r2SCAN predicts that GaAlNbScSb2 [Cm] (remark: doubtful: it includes the strain energy of another functional's geometry) has an enthalpy of mixing ΔH_mix from the Amm2 end members ScNbGa2Sb2 and ScNbAl2Sb2 of 3.260 meV/atom. PBEsol gives the (100) surface plane of SnPb4Se5 [I4/mmm] (8.6 Å slab) an electron affinity χ of 3.75 eV.